First-principles data

PET-OMat-S (machine-learned potential) run on In5ZnMg4 (P4/mmm) (remark: doubtful: it relaxed to a cell whose proportions differ from the given one's by over 8%) finished: average volume per atom = 23.2 Å^3/atom
MACE-MPA-0 (machine-learned potential) run on BiSn2In2Sb (Pm) finished: average volume per atom = 30.6 Å^3/atom
r²SCAN run on InAu6 (R-3) finished: average volume per atom = 18.2 Å^3/atom
PBEsol run on Zn3Cd2S5 (Cm) finished: average volume per atom = 21.2 Å^3/atom